First-principles data

## interstitial C at the asymmetric 64° grain boundary (8 -9 1 12)/(3 2 -5 -18) in hcp Ru, site ranked 32 of 106 from the most stable by a learned potential, 0.8 solute atoms per nm²
r2SCAN results
remark: not checked against measurements
ΔE$_{seg}$ (reference: solute at its most stable site in bulk Ru, negative = favourable): -0.95 eV